DFT results

Within r²SCAN, Cu self-diffusion along the Σ13 (320)[001] symmetric tilt grain boundary in fcc Cu (remark: this method missed its lab check) is found to have a formation energy of the Cu vacancy of 0.24 eV and a formation energy of the Cu self-interstitial of 0.29 eV.